DFT results

With one-shot HSE06 on r2SCAN+rVV10 orbitals and geometries, we obtain for a free-standing (111) film of 5 cation layers cut from polar orthorhombic (Pca21) ZrO2 (polar axis c, at +3% biaxial strain, with 1 × (OH⁻ added on the positive face and H⁺ added on the negative face) per 49 Å² cell) (remark: not checked against measurements; sensitive to the arrangement of H) an ionization energy shift with respect to the bare film (referenced to the bulk band edge, average of both faces) of -0.37 eV.

Calculations on a free-standing Hf0.5Zr0.5O2 slab (parent phase: polar orthorhombic Pca21, orientation: (010), cation layers: 6) (polar c axis, layer-by-layer Hf/Zr ordering, 4 adsorbed H2O per face per 27 Å² surface unit cell) with one-shot HSE06 on r2SCAN+rVV10 orbitals and geometries (remark: not checked against measurements; some molecules are loosely bound and turn easily; sensitive to the arrangement of H) yield an ionization energy shift with respect to the bare film (referenced to the bulk band edge, average of both faces) of 0.04 eV.

With one-shot HSE06 on r2SCAN+rVV10 orbitals and geometries, we obtain for an unsupported (100) slab of rutile TiO2 (space group P42/mnm) containing 6 cation layers (2×2 supercell, 3 HCl adsorbed on each surface per 54 Å² cell) (remark: not checked against measurements; sensitive to the arrangement of H) an ionization energy shift with respect to the bare film (referenced to the bulk band edge, average of both faces) of 0.43 eV.

Calculations on an unsupported (10-10) nanosheet of 6 cation layers taken from the wurtzite polymorph of AlN (P6_3mc) (2×1 supercell, 2 NH3 adsorbed on each surface per 31 Å² cell) with one-shot HSE06 on r2SCAN+rVV10 orbitals and geometries (remark: not checked against measurements; sensitive to the arrangement of H) yield an ionization energy shift with respect to the bare film (referenced to the bulk band edge, average of both faces) of -0.29 eV.

Calculations on an unsupported (100) slab of rutile SnO2 (space group P42/mnm) containing 6 cation layers (2×1 supercell, 2 NH3 adsorbed on each surface per 30 Å² cell) with one-shot HSE06 on r2SCAN+rVV10 orbitals and geometries (remark: not checked against measurements; sensitive to the arrangement of H) yield an ionization energy shift with respect to the bare film (referenced to the bulk band edge, average of both faces) of -3.51 eV.

Calculations on a freestanding 6-cation-layer (-201) slab cleaved from bulk C2/m β-Ga2O3 (Miller indices referred to a 12.2 × 3.0 × 5.8 Å cell, 2×1 surface cell, 2 H2O adsorbed per 45 Å² cell on each surface) with one-shot HSE06 on r2SCAN+rVV10 orbitals and geometries (remark: not checked against measurements; sensitive to the arrangement of H) yield an ionization energy shift with respect to the bare film (referenced to the bulk band edge, average of both faces) of -0.32 eV.

With one-shot HSE06 on r2SCAN+rVV10 orbitals and geometries, we obtain for an unsupported (10-10) nanosheet of 6 cation layers taken from the wurtzite polymorph of GaN (P6_3mc) (2×1 supercell, 2 H2O adsorbed on each surface per 33 Å² cell) (remark: not checked against measurements; sensitive to the arrangement of H) an ionization energy shift with respect to the bare film (referenced to the bulk band edge, average of both faces) of 0.38 eV.

With one-shot HSE06 on r2SCAN+rVV10 orbitals and geometries, we obtain for a free-standing HfO2 slab (parent phase: polar orthorhombic Pca21, orientation: (010), cation layers: 2) (polar axis [001], H2O-covered surfaces (2 H2O/26 Å² each)) (remark: not checked against measurements; sensitive to the arrangement of H) an ionization energy shift with respect to the bare film (referenced to the bulk band edge, average of both faces) of -0.48 eV.

Calculations on a free-standing (101) film of 6 cation layers cut from rutile (P42/mnm) GeO2 (2×1 cell, with 2 H2O taken up on each face per 46 Å² cell) with one-shot HSE06 on r2SCAN+rVV10 orbitals and geometries (remark: not checked against measurements; sensitive to the arrangement of H) yield an ionization energy shift with respect to the bare film (referenced to the bulk band edge, average of both faces) of -0.47 eV.

With one-shot HSE06 on r2SCAN+rVV10 orbitals and geometries, we obtain for a free-standing (01-11) film of 6 cation layers cut from hexagonal (P-3m1) La2O3 (indexed on a 3.9 × 3.9 × 6.1 Å cell, 2×1 cell, with 3 HCl taken up on each face per 55 Å² cell) (remark: not checked against measurements; sensitive to the arrangement of H) an ionization energy shift with respect to the bare film (referenced to the bulk band edge, average of both faces) of 2.23 eV.

With one-shot HSE06 on r2SCAN+rVV10 orbitals and geometries, we obtain for a free-standing (11-20) film of 10 cation layers cut from wurtzite (P63mc) ZnO (with 3 H2O taken up on each face per 29 Å² cell) (remark: not checked against measurements; some molecules are loosely bound and turn easily; sensitive to the arrangement of H) an ionization energy shift with respect to the bare film (referenced to the bulk band edge, average of both faces) of -0.86 eV.